According to HISS, (H<sub>2</sub>)_i in low-density a-InGaZnO<sub>4</sub> (ρ = 5.53 g cm⁻³) (Fermi level at the conduction band minimum, against H2 gas) (remark: a learned potential made the glass; not checked against measurements) has a site-to-site standard deviation of the formation energy E<sub>f</sub> of undissociated H<sub>2</sub> beside voids (charge 0) of 0.05 eV.
According to r2SCAN+rVV10, the reaction O-H* + Y(MeCp)3 → O-Y(MeCp)2* + MeCpH (first ligand exchange) on α-cristobalite SiO2(101) with 4.9 single silanols per nm² (1.63 nm² cell) has a ZPE contribution to the surface reaction barrier E<sub>a</sub>, referenced to the adsorbed reactant of -0.15 eV, a ΔE<sub>ZPE</sub> of the TS with respect to the separated reactants of -0.12 eV, a zero-point vibrational contribution to ΔE<sub>ads</sub> in the pre-reaction state of 0.03 eV and a ZPE correction to the reaction energy, separated reactants → separated products of -0.04 eV.
At the HSE06 on r2SCAN+rVV10 geometries level, Cd-doped wurtzite ZnO with Cd on 25% of cation sites (stress-free, one quasi-random Zn36Cd12O48 cell, uniform polarization reversal through the layered hexagonal structure) shows a calculated energy band gap (at the transition state) of 2.09 eV.
According to r²SCAN, P on N's site next to interstitial H in wurtzite GaN in P63mc (charge +1) (remark: such values missed their lab check) has an initial-state N 1s core-level shift ΔE<sub>B</sub> with respect to the perfect crystal for the atom at 2.2 Å from the defect centre of 0.90 eV, a nitrogen 1s initial-state chemical shift in binding energy, referenced to the perfect lattice and averaged over the 2 atoms in the lower-valued of 2 distinct sets lying 2.9 Å from the centre of the defect of 0.36 eV, an initial-state ΔE<sub>B</sub>(N 1s) w.r.t. perfect crystal (avg. of 2 atoms at r = 2.9 Å from defect center, higher-valued of 2 site types at this r) of 0.65 eV, an initial-state N 1s core-level shift ΔE<sub>B</sub> with respect to the perfect crystal for the atom at 3.8 Å from the defect centre of 0.54 eV and a N 1s ΔBE (initial state, defective minus perfect crystal, 2-atom average at 4.0 Å from the defect center) of 0.33 eV.
According to HSE, an interstitial H atom in HfO<sub>2</sub> in Pca2<sub>1</sub> (in its lowest form at each charge) (remark: not checked against measurements) has a thermodynamic transition level ε(+1/-1) relative to the valence band maximum at a hydrostatic volumetric strain of -1.5% of 4.073 eV, a thermodynamic transition level ε(+1/-1) relative to the valence band maximum at a hydrostatic volumetric strain of +1.5% of 4.046 eV, a Fermi level above E<sub>V</sub> at which the stable charge state changes between +1 and -1, with -2% biaxial strain in the (001) plane of 4.012 eV, a Fermi level above E<sub>V</sub> at which the stable charge state changes between +1 and -1, with +2% biaxial strain in the (001) plane of 4.058 eV, a thermodynamic transition level ε(+1/-1) relative to the valence band maximum, uniaxial stress along [100] giving -1% strain of 4.021 eV and a thermodynamic transition level ε(+1/-1) relative to the valence band maximum, uniaxial stress along [100] giving +1% strain of 4.090 eV.
According to a mean-field microkinetic model on optB88-vdW//rev-vdW-DF2 (worse than guessing on published processes), Ru-on-Ru(0001) thermal ALD (precursor: Ru(C5H5)(CO)2(CH3), reactant: H<sub>2</sub>O) (doses: 10 Pa for 2 s then 100 Pa for 10 s, with 5 s purges) (remark: this model missed its lab check; the model has no sink for the precursor's carbon, so any that stays limits growth; no growth of Ru, with solid C favoured; that may be false, as this functional puts deposition too far uphill) has a net Ru gain per ALD cycle at a substrate temperature of 100 °C of 0.00 atoms/nm², a net Ru gain per ALD cycle at a substrate temperature of 200 °C of 0.00 atoms/nm² and a net Ru gain per ALD cycle at a substrate temperature of 300 °C of 0.00 atoms/nm².
According to r2SCAN+rVV10, the reaction Cl* + H* → HCl(g) (recombinative desorption) at neighbouring atoms of two dimers in one row (Si-Cl and Si-H) on otherwise clean Si(001)-2×1, calculated in a cell of four dimers (1.18 nm² cell) (remark: not checked against measurements) has a reaction energy to the separated products of 2.80 eV.